DFT results

When Mn3Cu3GeAs2 in Pmmn is calculated with r2SCAN, the volume is 14.8 Å³ per atom.
We ran r2SCAN+U, with Pr³⁺ and U = 5 eV on RbPrO2 in Cmcm (U: 5, valence: 3) and found that its position of the highest filled 4f level by r2SCAN+U is -1.5 eV and its position of the lowest empty 4f level by r2SCAN+U is 4.4 eV.
When NiTiS3 in C2/m is calculated with r2SCAN, the density is 3.92 g/cm³, the cohesive energy is 4.71 eV/atom and the states at Fermi level is 0.034 per eV per atom.
When AgVF6 in P4_2/mcm is calculated with r2SCAN+U, the density is 4.32 g/cm³ and the energy above competing phases is 7 meV/atom.
We ran r2SCAN on CoBeB in Cmcm and found that its density is 5.86 g/cm³ and its states at Fermi level is 0.24 per eV per atom.
When HfTi2O2 in Cmmm is calculated with r2SCAN, the shear modulus is 125 GPa and the Young's modulus is 311 GPa.
When LuNi3Si2 in P6/mmm is calculated with PBE, the calculated band gap is 0.00 eV.
We ran LDA on AgSbCl in P-3m1 (compare: mixture) and found that its volume in LDA is 26.59 Å³ per atom and its formation energy in LDA is -0.320 eV per atom.
When TbMgCd4 in F-43m is calculated with PBE, the density is 7.39 g/cm³, the energy above competing phases is 91 meV/atom and the states at Fermi level is 0.38 per eV per atom.
When CsKFe4O7 in F-43m is calculated with r2SCAN, the formation energy is -1.67 eV per atom.
We ran r2SCAN+rVV10 on spinel MgSc2Se4 in Fd-3m and found that its density is 4.14 g/cm³, its energy above competing phases is 1 meV/atom and its cohesive energy is 4.84 eV/atom.
We ran r2SCAN+U on Cs4NiO5 in P-1 and found that its density is 4.52 g/cm³ and its energy above competing phases is 17 meV/atom.